{"compound": "Co-Cu-Ga compound Co5CuGa6", "space_group": "No. 10", "method": "r2SCAN meta-GGA", "largest local spin moment inside an integration sphere [Bohr magnetons]": 1.00}
{"compound": "Fe2Si2O7", "space_group": "P21/c", "method": "r²SCAN+U", "largest local spin moment inside an integration sphere [Bohr magnetons]": 3.81, "energy of the lowest competing magnetic order relative to the lowest altermagnetic order [meV per magnetic atom]": -1.1}
{"compound": "lithium europium palladium arsenide LiEuPd2As2", "space_group": "No. 164", "method": "r2SCAN meta-GGA", "largest local spin moment inside an integration sphere [Bohr magnetons]": 6.72}
{"compound": "platinum rhodium tin oxide PtRhSnO6", "space_group": "No. 102", "method": "r2SCAN meta-GGA", "largest local spin moment inside an integration sphere [Bohr magnetons]": 0.40, "energy of the lowest competing magnetic order relative to the lowest altermagnetic order [meV per magnetic atom]": -6.1}
{"compound": "scandium indium iridium oxide ScInIrO6", "space_group": "No. 163", "method": "r2SCAN meta-GGA", "largest local spin moment inside an integration sphere [Bohr magnetons]": 1.07}
{"compound": "K2CuP2O7", "space_group": "P-421m", "method": "r²SCAN+U", "largest local spin moment inside an integration sphere [Bohr magnetons]": 0.73, "average spin splitting in the highest 1 eV of occupied states [eV]": 0.004, "mean spin splitting ⟨ΔEs⟩ of the empty bands (lowest 1 eV) [eV]": 0.00, "energy of the lowest competing magnetic order relative to the lowest altermagnetic order [meV per magnetic atom]": 0.0}
{"compound": "LiCo2F6", "space_group": "P42nm", "method": "r²SCAN+U", "largest local spin moment inside an integration sphere [Bohr magnetons]": 3.12, "average spin splitting in the highest 1 eV of occupied states [eV]": 0.038, "mean spin splitting ⟨ΔEs⟩ of the empty bands (lowest 1 eV) [eV]": 0.040, "energy of the lowest competing magnetic order relative to the lowest altermagnetic order [meV per magnetic atom]": 2.2}
{"compound": "TlFeCl4", "space_group": "P21/m", "method": "r²SCAN+U+rVV10", "largest local spin moment inside an integration sphere [Bohr magnetons]": 3.89}
{"compound": "HfTiCo2Ir2Zn2", "space_group": "No. 115", "method": "r2SCAN meta-GGA", "largest local spin moment inside an integration sphere [Bohr magnetons]": 1.19, "energy of the lowest competing magnetic order relative to the lowest altermagnetic order [meV per magnetic atom]": -6.9}
{"compound": "Co-Ni-Al compound Co2NiAl3", "space_group": "No. 123", "method": "r2SCAN meta-GGA", "largest local spin moment inside an integration sphere [Bohr magnetons]": 0.76}
{"compound": "Cu3S2Cl2", "space_group": "No. 10", "method": "r2SCAN meta-GGA", "largest local spin moment inside an integration sphere [Bohr magnetons]": 0.15}
{"compound": "barium manganese vanadium oxide BaMn2V2O8", "space_group": "No. 142", "method": "r²SCAN+U", "largest local spin moment inside an integration sphere [Bohr magnetons]": 4.15, "energy of the lowest competing magnetic order relative to the lowest altermagnetic order [meV per magnetic atom]": -1.7}
{"compound": "gadolinium scandium oxide Gd3ScO6", "space_group": "No. 148", "method": "r2SCAN meta-GGA", "largest local spin moment inside an integration sphere [Bohr magnetons]": 6.84}
{"compound": "Mn3Cr2Nb(PO4)6", "space_group": "No. 1", "method": "r²SCAN+U", "largest local spin moment inside an integration sphere [Bohr magnetons]": 4.13}
{"compound": "In2Cr3O8", "space_group": "C2/m", "method": "r²SCAN+U", "largest local spin moment inside an integration sphere [Bohr magnetons]": 2.39}
{"compound": "iron scandium bromide FeSc7Br12", "space_group": "No. 148", "method": "r²SCAN+rVV10", "largest local spin moment inside an integration sphere [Bohr magnetons]": 0.40}
{"compound": "MnSiF6", "space_group": "P21/c", "method": "r²SCAN+U", "largest local spin moment inside an integration sphere [Bohr magnetons]": 4.30, "average spin splitting in the highest 1 eV of occupied states [eV]": 0.002, "mean spin splitting ⟨ΔEs⟩ of the empty bands (lowest 1 eV) [eV]": 0.001, "energy of the lowest competing magnetic order relative to the lowest altermagnetic order [meV per magnetic atom]": 0.0}
{"compound": "NiGeF6", "space_group": "No. 148", "method": "r²SCAN+U", "largest local spin moment inside an integration sphere [Bohr magnetons]": 1.77}
{"compound": "WMo2Br12", "space_group": "P-31m", "method": "r²SCAN+U+rVV10", "largest local spin moment inside an integration sphere [Bohr magnetons]": 2.29}
{"compound": "Ti-Mn-Cu compound Ti6MnCu", "space_group": "No. 139", "method": "r2SCAN meta-GGA", "largest local spin moment inside an integration sphere [Bohr magnetons]": 0.53}
{"compound": "rubidium iridium fluoride Rb2IrF6", "space_group": "No. 164", "method": "r2SCAN meta-GGA", "largest local spin moment inside an integration sphere [Bohr magnetons]": 0.52}
{"compound": "nickel cobalt palladium telluride Ni2CoPdTe6", "space_group": "No. 146", "method": "r2SCAN meta-GGA", "largest local spin moment inside an integration sphere [Bohr magnetons]": 0.68}
{"compound": "Cs2GdYO4", "space_group": "P-3m1", "method": "r2SCAN meta-GGA", "largest local spin moment inside an integration sphere [Bohr magnetons]": 6.87}
{"compound": "SrFeF5", "space_group": "P21/c", "method": "r²SCAN+U", "largest local spin moment inside an integration sphere [Bohr magnetons]": 4.03, "average spin splitting in the highest 1 eV of occupied states [eV]": 0.004, "mean spin splitting ⟨ΔEs⟩ of the empty bands (lowest 1 eV) [eV]": 0.001}